Calculated properties

| crystal | system | method | remark | ¹⁷O quadrupolar coupling constant C_Q [MHz] | electric-field-gradient (EFG) asymmetry η |
|---|---|---|---|---|---|
| amorphous InGaZnO4 of low density (5.24 g/cm³) | O atom (bonded to 1 In and 2 Ga; 3.87 Å from the defect) at an O vacancy holding two H (charge +2; as one H on metal and a hydroxyl; the missing O was bonded to 2 In and 2 Zn; nearest metals Zn at 1.9 Å, Zn at 2.0 Å, In at 2.3 Å, In at 2.7 Å and Ga at 3.5 Å) | r2SCAN | such values missed their lab check; a learned potential made the glass | 4.29 | 0.56 |